First-principles data

Formula & Space group & Case & Functional & Density of states within about 0.2 eV of the Fermi level [states/eV per atom] & Spin polarisation near the Fermi level [%] & Largest spin moment on one atom [μB] \\
\hline
hexagonal Ni₃Co(0001) surface & P6₃/mmc & 6.0 Å film & LDA & 1.538 & -73.54 & 1.750 \\